Crystal  Space group  Case  Functional  Remark  Result
NiTiGe₂  Pmn2₁  (110) face, 9.8 Å film  DFT-LDA  doubtful: it includes the strain energy of another functional's geometry  surface energy 1.0 J/m2
germanium diselenide  I4̄2d  (110) face, 12.8 Å film  DFT-LDA  -  electron affinity 4.9 eV
Si2Ge2H  -  sheet, with Br for the outermost H  DFT (PBE)  -  electron affinity 4.9 eV
CdMgTe₂  R3m  vanadium substitutional on cadmium, under +0.75% of biaxial strain in the (0001) plane ({111} on the underlying cubic axes), 25% V  DFT (PBEsol)  -  lattice constant a 4.613 Å; lattice constant c 21.94 Å; mean distance from the doped site to its 4 nearest neighbours 2.697 Å; change in volume per atom -1.234 %